DFT results

| formula | space group | theory | remark | total magnetic moment per atom [μB/atom] |
|---|---|---|---|---|
| skutterudite IrAs$_3$ | - | r²SCAN | - | 0.00 |
| Fe3HfO8 | Immm | r²SCAN | - | 0.00 |
| Sc$_7$W$_{12}$MoO$_{48}$ | No. 1 | r²SCAN | the magnetic order is undecided | 0.04 |
| Sr$_3$NiZn$_2$ | No. 62 | r2SCAN+rVV10 | the magnetic order is undecided | 0.05 |
| CO$_2$ | No. 205 | r2SCAN+rVV10 | - | 0.00 |
| Sn$_8$(SCN)$_7$(SeCN)F$_8$ | No. 8 | r2SCAN+rVV10 | - | 0.00 |
| Sc$_6$As$_5$Se | No. 12 | r2SCAN+rVV10 | - | 0.00 |
| Y$_3$RuGa$_3$ | No. 63 | r²SCAN | - | 0.00 |